Calculated properties

crystal	symmetry	case	functional	remark	result
gaseous SnOCl2	-	name: dichlorooxotin	G0W0@ωB97X-D3(BJ)//ωB97X-D3(BJ)	not checked against measurements	binding energy of occupied level 8 (counted from the highest, with levels of like energy grouped) 17.0 eV; binding energy of occupied level 9 (counted from the highest, with levels of like energy grouped) 25.8 eV; binding energy of occupied level 10 (counted from the highest, with levels of like energy grouped) 26.2 eV; binding energy of occupied level 11 (counted from the highest, with levels of like energy grouped) 27.4 eV
amorphous In-Ga-Zn oxide (In:Ga:Zn = 1:3:6)	-	O atom (bonded to 1 In, 1 Ga and 2 Zn; 2.75 Å from the defect) at an O vacancy holding one H (charge -1; as H on metal; the missing O was bonded to 1 In, 1 Ga and 2 Zn; nearest metals Zn at 1.5 Å, Ga at 1.7 Å, Zn at 2.0 Å, In at 2.6 Å and Ga at 3.5 Å)	r2SCAN meta-GGA	not checked against measurements; a learned potential made the glass; metals trap two of the electrons, and in HSE06 such forms are almost never as stable as charge +1; without the cell's charged background, about 0.2 eV higher per unit of positive charge; with the core hole its sign may differ	initial-state O 1s binding-energy shift (relative to its element's mean in the defect-free film) -0.24 eV; initial-state O 1s binding-energy shift (relative to the same atom without the defect) -0.24 eV
ZrO2:(Al,V) in the polar Pca2₁ phase, on 3.12% and 3.12% of cation sites respectively	-	stress-free, one quasi-random Zr30AlVO64 cell, uniform polarization reversal with the polar and spacer layers swapping roles	r²SCAN+rVV10	-	mean travel of the anions relative to the cations 0.488 Å; effective charge of an anion over its travel -1.96 e
diamond-cubic germanium	-	F_i–Va_Ge pair, net spin 2 μB at charge -1 and 1 μB at charge -2	HSE06 hybrid DFT	the spin is unsure; a lower electronic state was found; such values missed their lab check	relaxation energy (charge -1, from the geometry of charge -2) 0.15 eV; Huang Rhys factor (charge -1, from the geometry of charge -2) 15; effective phonon energy (charge -1, along the -1/-2 configuration coordinate) 10 meV; effective phonon energy (charge -2, along the -1/-2 configuration coordinate) 11 meV; emission width at 0 K (hole capture at charge -2) 0.08 eV
Si0.5Ge0.5(100)-(2×1), with one Cl on each dimer atom	-	surface Cl atom (bonded to In of the adsorbate; 1.5 Å above the adsorbate-free surface's top heavy atom) beside reacted InMe3 (split into CH3ClIn (with Cl from the slab, on Si) and C2H6 (with no bond to the surface)), coverage 0.82 per nm²	r²SCAN on r²SCAN+rVV10 geometries	one random arrangement of the alloy; other products may be lower	Bader charge of Cl (ground state) -0.61 e; Bader charge of Cl (with the core hole, counting its charge) 0.07 e
iridium oxide	P4_2/mnm	point defect Ca_Ir	RPBE on r²SCAN geometries	not checked against measurements	solution energy (against bulk Ca and bulk Ir) -3.64 eV
fully OH-passivated Si(111) (one group on each first-layer atom)	-	band of the Si-O stretch of OH bonded to Si (5 modes per cell) at the reacting site before the step O-H* + SiMe3(NMe2) → O-SiMe3* + HNMe2, 1.2 nm² cell	r²SCAN+rVV10	an idealized termination	mean length of the stretching bonds 1.672 Å; Cartesian force constant between the bond's two atoms (along the bond) 22.8 eV/Å²
wurtzite aluminum nitride	P6_3mc	point defect Pt_Al, charge -1, spin 1, about Cs symmetry, nucleus: Pt with 4 N at 2.11 to 2.17 Å, part of the defect and with the most spin	DD-PBE0 on HSE06 geometries	-	net spin on the atom (in its Voronoi cell) 1.147 electrons